First-principles data

180° wall between polar domains on the (21-30) plane of wurtzite AlN, IDB* structure, kink-kink separation 2.5 cells, kink-mediated wall motion using the existing kinks, ε_biax = -3% (⊥ polar axis) by HSE06 on r2SCAN+rVV10 geometries (remark: not checked against measurements) → wall energy 323.9 mJ/m², barrier for the whole wall to move one step 271.1 mJ/m²
scission of surface-bound CHC into surface-bound CH and a carbon adatom on Rh(211) by RPBE//rev-vdW-DF2 → activation barrier from the adsorbed reactant 1.49 eV